Calculated properties

At the PBE0-D3(BJ)//ωB97X-D3(BJ) level, the gas-phase dissociation n-C3F7 → C2F5 + CF2 (parent molecule: heptafluoropropyl radical) (remark: not checked against measurements) shows a bond cleavage energy at 0 K of 2.42 eV.